DFT results

Tb2SiCl2 (P-3m1), O on Cl's site
functional: r2SCAN+rVV10 with HSE06 band edges
remark: 4f levels left out
acceptor ionization energy (-/0): 0.03 eV
(-/0) defect level below the bottom of the conduction band: 0.16 eV

Mn3Sn2Ge (P6/mmm, No. 191), (10-10) slab, top layer MnGe, then Sn
functional: r²SCAN
work function Φ: 4.3 eV

MgPtF6 (C2/m, No. 12)
functional: r2SCAN+rVV10
energy per unit area required to peel a layer from the bulk: 18.6 meV/Å^2
E_exfoliation: 55 meV per atom
monolayer ionization energy: 8.59 eV
electron affinity of the monolayer: 5.59 eV

CaCrP2O7 (P-1, No. 2), (100) slab, top layer O, then O, O and Ca
functional: r2SCAN+U
O surface-atom displacement along the outward normal, referenced to the slab center: -0.10 Å

Pt5Se4 (P21/c), dilute Au solute
functional: r²SCAN
remark: it replaces Pt; with a chemical potential of -0.21 eV for the replaced atom
heat of solution with respect to the pure elemental solute: 0.53 eV

spinel Y2MgS4 (Fd-3m, No. 227), Ni_{Mg} center
functional: r2SCAN with HSE06 band edges
emission linewidth at 300 K for electron capture by the +1 charge state: 0.42 eV

Sr3Mn2WO9 (P-3m1, No. 164)
functional: r²SCAN
volume magnetization μ0M: 0.51 T
spin polarization of the density of states at the Fermi level: 100 %

Cu3Al (Pmmn, No. 59), Nb as a dilute alloying solute
functional: r²SCAN
remark: it replaces Al; with a chemical potential of -0.69 eV for the replaced atom
heat of solution with respect to the pure elemental solute: 0.86 eV

BiMg2MnO6 (R3, No. 146), (2-1-13) slab, top layer Mg, then O, from the bulk band edges
functional: HSE
ionization potential (IP): 6.1 eV

BaP4Te2 (Pnma, No. 62), (100) slab, top layer Te, then Ba
functional: r2SCAN+rVV10
half the trace of the surface stress tensor (tensile positive): 0.4 N/m

Si2N2O (disilicon dinitride oxide) (Cmc21, No. 36), V_{Si}-V_{O} associate
functional: HSE
total magnetization for charge state q = -1: 1 Bohr magnetons
total magnetization for charge state q = -2: 0 Bohr magnetons

AgInCr4Se8 (F-43m, No. 216), (110) slab, top layer a half layer of Se, then Cr
functional: r²SCAN
work function Φ: 4.6 eV

Na2Ga2GeSe6 (Fdd2), (100) surface, ending in Se over Na, from the bulk band edges
functional: HSE
ionization potential (IP): 6.5 eV

PtO (P42/mmc), (110) surface, ending in half a plane of O over Pt
functional: r²SCAN
O surface-atom displacement along the outward normal, referenced to the slab center: -0.40 Å

MnCrCl6 (C2, No. 5)
functional: r2SCAN+U+rVV10
energy per unit area required to peel a layer from the bulk: 12.7 meV/Å^2
E_exfoliation: 50 meV per atom
monolayer ionization energy: 7.42 eV
electron affinity of the monolayer: 6.76 eV
out-of-plane distance between a layer's outermost nuclei: 2.82 Å

PtS2 (platinum disulfide) (R-3m, No. 166), Se_{S} center, in the growth environment that most promotes this defect
functional: r2SCAN+rVV10 with HSE06 band edges
defect formation energy E^f for a mid-gap Fermi level: 0.14 eV

Na2ThF6 (P321, No. 150), (10-11) slab, top layer a half layer of F, then F and NaF
functional: r²SCAN
F surface-atom displacement along the outward normal, referenced to the slab center: -0.10 Å

BaY2Te4 (Pnma, No. 62), self-localized hole
functional: r2SCAN+rVV10
remark: no self-trapped carrier was found
polaron binding energy: 0.00 eV

Ca2SnS4 (Pnma), (121) surface, ending in S over 2 S
functional: r2SCAN+rVV10
occupied surface-state level above the bulk VBM: 0.85 eV
unoccupied surface-state depth (Ec − Ess): 0.11 eV
half the trace of the surface stress tensor (tensile positive): 0.2 N/m

tetragonal zircon bismuth vanadate, (101) slab, top layer Bi, then 2 O
functional: r²SCAN
Bi surface-atom displacement along the outward normal, referenced to the slab center: -0.30 Å

MoO2 (molybdenum dioxide) (R3m, No. 160)
functional: r2SCAN+U+rVV10
formation energy from the elements: -1.8 eV atom⁻¹
measured: MoO2 (P21/c): formation enthalpy = -588.9 kJ/mol (298 K)

Zr3O3N2 (Cmcm, No. 63), F_{O} center, 8f (0, 0.04, 0.12), growth conditions giving the lowest defect formation energy
functional: r2SCAN with HSE06 band edges
remark: further charges may be stable
formation energy (charge +1, Fermi level at VBM): -2.34 eV
formation energy (charge -1, Fermi level at VBM): 5.58 eV

CsKZrS3 (C2/c, No. 15), N_{S} center, 8f site at (0.22, 0.04, 0.5)
functional: r2SCAN+rVV10 with HSE06 band edges
acceptor ionization energy (-/0): 0.99 eV
(-/0) defect level below the bottom of the conduction band: 2.01 eV

PdGeO4 (C2/m, No. 12), As_{Ge} center
functional: HSE
remark: further charges may be stable
(0/+) defect level above the top of the valence band: 2.17 eV
donor ionization energy (0/+): 0.94 eV

TiTe5 (Cmcm, No. 63), (021) slab, top layer a half layer of Te, then a half layer of Te and Te
functional: r2SCAN+rVV10
work function Φ: 4.6 eV

β-gallium oxide, Li_{Ga}-Li_{Ga} associate
functional: HSE
remark: the host may rearrange around Li_Ga–Li_Ga(+2); the host may rearrange around Li_Ga–Li_Ga(+1)
(+/2+) defect level above the top of the valence band: 0.80 eV
(+/2+) defect level below the bottom of the conduction band: 3.38 eV

Y5Ru2O12 (C2/m, No. 12), (100) slab, top layer Y, then Y and 2 O, from the bulk band edges
functional: r²SCAN
electron affinity: 2.3 eV

RbBi5Te8 (C2/m, No. 12), V_{Te} center, 4i position, fractional coordinates 0.07, 0, 0.67
functional: r2SCAN+rVV10 with HSE06 band edges
remark: further charges may be stable
(0/2+) defect level above the top of the valence band: 0.66 eV
(0/2+) defect level below the bottom of the conduction band: 0.52 eV

Fe5C2 (C2/c), (310) surface, ending in C over Fe
functional: r²SCAN
surface formation energy: 1.9 J m⁻²

cubic zinc selenide, Zr_{Zn} center
functional: DD-RSH-CAM
remark: further charges may be stable
zero-phonon energy for hole capture at a centre of charge +1: 1.68 eV
dFC (hole capture, initial charge state +1): 0.36 eV
⟨ħω⟩ (h⁺ capture, initial q = +1): 26 meV
lower bound to the Huang-Rhys S factor for hole capture at a centre in charge state +1: 14.0
classical activation barrier to radiationless hole capture at a centre of charge +1: 1.19 eV
PL peak position for radiative hole capture by the +1 charge state: 1.32 eV

Pu4Fe3Al16 (P4/mmm, No. 123)
functional: r²SCAN
formation energy from the elements: -0.4 eV atom⁻¹

Ba2SrGa (Cmcm, No. 63)
functional: r2SCAN+rVV10
net magnetic moment μ: 0.0 Bohr magnetons per atom